formula & symmetry & case & functional & E$_{vac}$ − E$_{VBM}$ [eV] & observed \\
\hline
wurtzite GaP & P63mc & (11-20) surface, 7.7 Å film & PBEsol+D3(BJ) & 5.57 & GaP (F-43m): ionisation energy 5.86 eV \\